formula & symmetry & method & remark & result \\
\hline
triclinic PdTeI$_2$ & P$\bar{1}$ & HSE06 with spin–orbit coupling & - & Seebeck coeff. (intrinsic, 3rd most conductive direction, 300 K) 18 μV/K; Seebeck coeff. (intrinsic, 3rd most conductive direction, 600 K) 24 μV/K; Seebeck coeff. (intrinsic, 3rd most conductive direction, 900 K) 3 μV/K \\
rhombohedral Ga$_7$Se$_{10}$ & R32 & r2SCAN with spin–orbit coupling & The holes are so heavy that they may hop rather than move in bands, which the calculation assumes & intrinsic Seebeck coefficient at 900 K -807 μV/K \\
monoclinic CaCuScTe$_3$ & P2$_1$/m & HSE06 with spin–orbit coupling & - & intrinsic Seebeck coefficient at 300 K -12 μV/K \\
BaAuTeF & P4/nmm & HSE06 with spin–orbit coupling & - & Seebeck tensor component S$_{aa}$ at 600 K without doping -212 μV/K; undoped c-axis Seebeck coefficient at 600 K -1225 μV/K \\
HfS3 & Cmcm & r2SCAN with spin–orbit coupling & The undoped crystal's own electrons and holes change the coefficient by 10 μV/K or more up to 10¹⁸ per cm³ at 900 K, and the second set's often at heavier doping and lower temperature too. Those values hang on the gap, and on giving electrons and holes the same relaxation time. r2SCAN usually makes a gap too narrow. HSE06 gives these bands a gap of 1.79 eV & Seebeck tensor component S$_{aa}$ at 600 K without doping -451 μV/K; Seebeck coefficient S$_b$ of the undoped material at 600 K 96 μV/K \\
rhombohedral AlSiP & R3m & r2SCAN with spin–orbit coupling & - & intrinsic Seebeck coefficient at 600 K -384 μV/K \\
YPtGe2 & Immm & HSE06 with spin–orbit coupling & - & undoped c-axis Seebeck coefficient at 300 K -5 μV/K; undoped c-axis Seebeck coefficient at 600 K -5 μV/K; undoped c-axis Seebeck coefficient at 900 K -1 μV/K \\
monoclinic BiTeSe$_3$ & P2$_1$/m & HSE06 with spin–orbit coupling & - & Seebeck coeff. (intrinsic, 3rd most conductive direction, 300 K) -8 μV/K \\
trigonal AgScS$_2$ & P$\bar{3}$m1 & r2SCAN with spin–orbit coupling & The undoped crystal's own electrons and holes change the coefficient by 10 μV/K or more up to 10¹⁸ per cm³ at 900 K, and the second set's often at heavier doping and lower temperature too. Those values hang on the gap, and on giving electrons and holes the same relaxation time. r2SCAN usually makes a gap too narrow. HSE06 gives these bands a gap of 1.91 eV & Seebeck tensor component S$_{aa}$ at 600 K without doping 21 μV/K; undoped c-axis Seebeck coefficient at 600 K 440 μV/K \\
orthorhombic BiSeI & Pnma & HSE06 with spin–orbit coupling & - & Seebeck coefficient S$_b$ of the undoped material at 600 K -688 μV/K; undoped c-axis Seebeck coefficient at 900 K -39 μV/K \\
WSeS & P-3m1 & HSE06 with spin–orbit coupling & - & intrinsic Seebeck coefficient at 600 K -231 μV/K \\
TiCoRuAl & F-43m & HSE06 with spin–orbit coupling & - & intrinsic Seebeck coefficient at 600 K 108 μV/K; intrinsic Seebeck coefficient at 900 K 95 μV/K \\
HfCuSiAs & P4/nmm & r2SCAN with spin–orbit coupling & The undoped crystal's own electrons and holes change the coefficient by 10 μV/K or more up to 10²¹ per cm³ at 300 K, up to 10²¹ at 600 K and up to 10²¹ at 900 K, and the second set's often at heavier doping and lower temperature too. Those values, of which some even have their sign reversed, hang on the overlap, and on giving electrons and holes the same relaxation time. r2SCAN can close a real gap & undoped c-axis Seebeck coefficient at 600 K -4 μV/K; undoped c-axis Seebeck coefficient at 900 K -6 μV/K \\
monoclinic BiAsTe$_3$ & P2$_1$/m & HSE06 with spin–orbit coupling & - & Seebeck coeff. (intrinsic, 3rd most conductive direction, 900 K) 4 μV/K \\
rhombohedral Bi$_3$InTe$_6$ & R3m & r2SCAN with spin–orbit coupling & The undoped crystal's own electrons and holes change the coefficient by 10 μV/K or more up to 10¹⁹ per cm³ at 300 K, up to 10²⁰ at 600 K and up to 10²⁰ at 900 K, and the second set's often at heavier doping and lower temperature too. Those values, of which some even have their sign reversed, hang on the gap, and on giving electrons and holes the same relaxation time. r2SCAN usually makes a gap too narrow. HSE06 gives these bands a gap of 0.03 eV & intrinsic Seebeck coefficient at 900 K -76 μV/K \\
orthorhombic ZrGeTeSe$_3$ & Cmc2$_1$ & r2SCAN with spin–orbit coupling & The undoped crystal's own electrons and holes change the coefficient by 10 μV/K or more up to 10¹⁸ per cm³ at 600 K and up to 10¹⁹ at 900 K, and the second set's often at heavier doping and lower temperature too. Those values hang on the gap, and on giving electrons and holes the same relaxation time. r2SCAN usually makes a gap too narrow. HSE06 gives these bands a gap of 0.86 eV & intrinsic Seebeck coefficient at 300 K 13 μV/K; intrinsic Seebeck coefficient at 900 K 8 μV/K \\
monoclinic AsTeSe$_3$ & P2$_1$/m & HSE06 with spin–orbit coupling & - & Seebeck coeff. (intrinsic, 3rd most conductive direction, 300 K) 1 μV/K; Seebeck coeff. (intrinsic, 3rd most conductive direction, 600 K) 2 μV/K; Seebeck coeff. (intrinsic, 3rd most conductive direction, 900 K) 6 μV/K \\
tetragonal LaAgSb$_2$ & P4/nmm & r2SCAN with spin–orbit coupling & The undoped crystal's own electrons and holes change the coefficient by 10 μV/K or more up to 10²¹ per cm³ at 300 K, up to 10²¹ at 600 K and up to 10²¹ at 900 K, and the second set's often at heavier doping and lower temperature too. Those values, of which some even have their sign reversed, hang on the overlap, and on giving electrons and holes the same relaxation time. r2SCAN can close a real gap & Seebeck tensor component S$_{aa}$ at 300 K without doping -19 μV/K; Seebeck tensor component S$_{aa}$ at 600 K without doping -29 μV/K; Seebeck tensor component S$_{aa}$ at 900 K without doping -31 μV/K \\
Ag4TiSe4 & I-42m & HSE06 with spin–orbit coupling & - & Seebeck tensor component S$_{aa}$ at 900 K without doping 413 μV/K; undoped c-axis Seebeck coefficient at 900 K 3 μV/K \\
Ba5P2O2 & Ima2 & HSE06 with spin–orbit coupling & - & Seebeck tensor component S$_{aa}$ at 900 K without doping -739 μV/K; Seebeck coefficient S$_b$ of the undoped material at 900 K -857 μV/K; undoped c-axis Seebeck coefficient at 900 K -643 μV/K \\
triclinic Sr$_5$Mo$_2$N$_7$ & P$\bar{1}$ & HSE06 with spin–orbit coupling & - & intrinsic Seebeck coefficient along the direction of highest electrical conductivity at 900 K -956 μV/K; S (undoped, second-best conducting axis, 900 K) -880 μV/K; Seebeck coeff. (intrinsic, 3rd most conductive direction, 900 K) -1224 μV/K \\
paracostibite CoSbS & - & r2SCAN with spin–orbit coupling & The undoped crystal's own electrons and holes change the coefficient by 10 μV/K or more up to 10¹⁹ per cm³ at 600 K and up to 10²⁰ at 900 K, and the second set's often at heavier doping and lower temperature too. Those values, of which some even have their sign reversed, hang on the gap, and on giving electrons and holes the same relaxation time. r2SCAN usually makes a gap too narrow & undoped c-axis Seebeck coefficient at 900 K 39 μV/K \\
monoclinic Bi$_4$Te$_5$Se & C2/m & HSE06 with spin–orbit coupling & - & Seebeck coeff. (intrinsic, 3rd most conductive direction, 300 K) 15 μV/K \\
hexagonal GaAlTe$_2$ & P$\bar{6}$m2 & HSE06 with spin–orbit coupling & - & intrinsic Seebeck coefficient at 900 K 26 μV/K \\
monoclinic Cu$_2$HfTe$_3$ & C2/m & HSE06 with spin–orbit coupling & - & intrinsic Seebeck coefficient along the direction of highest electrical conductivity at 900 K -12 μV/K \\
tetragonal AgCu$_2$TaS$_4$ & P$\bar{4}$2m & r2SCAN with spin–orbit coupling & - & Seebeck tensor component S$_{aa}$ at 900 K without doping 70 μV/K \\
tetragonal SrInAlTe$_4$ & P4/nbm & HSE06 with spin–orbit coupling & - & Seebeck tensor component S$_{aa}$ at 600 K without doping -541 μV/K; undoped c-axis Seebeck coefficient at 600 K -696 μV/K \\
BaSr2Te3 & P-3m1 & HSE06 with spin–orbit coupling & - & intrinsic Seebeck coefficient at 900 K -319 μV/K \\
orthorhombic Ba$_2$YInSe$_5$ & Cmc2$_1$ & HSE06 with spin–orbit coupling & - & intrinsic Seebeck coefficient at 900 K -750 μV/K \\
BaSrTe4 & P4/nbm & HSE06 with spin–orbit coupling & - & intrinsic Seebeck coefficient at 600 K 7 μV/K; intrinsic Seebeck coefficient at 900 K 2 μV/K \\
monoclinic LaPdScTe$_3$ & P2$_1$/m & r2SCAN with spin–orbit coupling & The undoped crystal's own electrons and holes change the coefficient by 10 μV/K or more up to 10²⁰ per cm³ at 300 K, up to 10²⁰ at 600 K and up to 10²⁰ at 900 K, and the second set's often at heavier doping and lower temperature too. Those values, of which some even have their sign reversed, hang on the overlap, and on giving electrons and holes the same relaxation time. r2SCAN can close a real gap & Seebeck coeff. (intrinsic, 3rd most conductive direction, 900 K) 5 μV/K \\
tetragonal Ba$_4$BiSbO & I4mm & r2SCAN with spin–orbit coupling & The undoped crystal's own electrons and holes change the coefficient by 10 μV/K or more up to 10¹⁹ per cm³ at 900 K, and the second set's often at heavier doping and lower temperature too. Those values hang on the gap, and on giving electrons and holes the same relaxation time. r2SCAN usually makes a gap too narrow. HSE06 gives these bands a gap of 0.70 eV & Seebeck tensor component S$_{aa}$ at 600 K without doping -2 μV/K \\